Task: estimate the RPBE//rev-vdW-DF2 result for Cl atom transfer from adsorbed Al(CH3)ClF to the Al-terminated RuAl(100) surface, leaving Al(CH3)F* (remark: this method puts whole depositions too far uphill).
Answer: reaction energy (each species adsorbed separately) 0.42 eV

Q: What does r²SCAN+rVV10 give for the reaction O-H* + IMe → O* and (IMe·H)* (IMe = 1,3-dimethylimidazol-2-ylidene) on SiOCH model surface of methylated a-SiO2 (2.8 Si-CH3/nm², 1.4 OH/nm²) (1.45 nm² supercell) (remark: not checked against measurements; one patch of a glass that a learned potential made; the slab may have a lower form)?
A: The reaction energy (from the separated reactants to the adsorbed products) is -1.38 eV.

Q: What does ωB97M-V//r²SCAN+rVV10 give for the reaction OH* + MeSO3H → O3SMe* + H2O (MeSO3H = methanesulfonic acid) on a-Al2O3 with an OH site density of 7.2 sites/nm² (1.11 nm² supercell) (remark: not checked against measurements; one patch of a glass that a learned potential made; the slab has a lower form)?
A: The reaction energy (from the separated reactants to the adsorbed products) is -1.81 eV, the reaction energy (from the separated reactants to the separated products) is -0.41 eV and the desorption energy of the gaseous product is 1.39 eV.

Task: estimate the RPBE//rev-vdW-DF2 result for the reaction MoCl* + H* → Mo* + HCl* on Si-terminated Mo5Si3(110) (remark: this method puts whole depositions too far uphill).
Answer: reaction energy (each species adsorbed separately) 2.39 eV

Task: estimate the RPBE//rev-vdW-DF2 result for the reaction NH3* + O* → NH2* + OH* on Si-terminated MnP-type RhSi(011) (axes b < a < c) (remark: not checked against measurements).
Answer: reaction energy (each species adsorbed separately) -1.22 eV

Task: estimate the rev-vdW-DF2 result for the reaction Mo((CH3)3CN)* → Mo* + (CH3)3CN* on Mo/Si-terminated tetragonal MoSi2(110) (remark: this method puts whole depositions too far uphill).
Answer: reaction energy (each species adsorbed separately) -0.18 eV

Task: estimate the rev-vdW-DF2 result for the reaction MoCpN* → Mo(Cp)* + N* on Mo(110) (remark: this method puts whole depositions too far uphill).
Answer: reaction energy (each species adsorbed separately) 0.36 eV

Q: What does RPBE//rev-vdW-DF2 give for the reaction Rh(EtCp)* → Rh(cyclo[C(CHCH3)CHCHCHCH])* + H* on Rh(111) precovered with 4.0 N per nm² (surface cell area 1.01 nm²) (remark: this method puts whole depositions too far uphill)?
A: The reaction energy (each species adsorbed separately) is 0.82 eV.